Computed values

Calculations on the reaction SiMe2(C2H4CF3)(NMe2) → SiMe2(C2H4CF3)* + NMe2* (SiMe2(C2H4CF3)(NMe2) = (dimethylamino)dimethyl(3,3,3-trifluoropropyl)silane) on non-crystalline HfO2 with 6.7 surface OH groups per square nanometer (1.19 nm² supercell) with HSE06-D3(BJ)//r2SCAN+rVV10 (remark: not checked against measurements; one patch of a glass that a learned potential made; other bonds change too) yield an E(adsorbed products) − E(separated reactants) of -0.69 eV.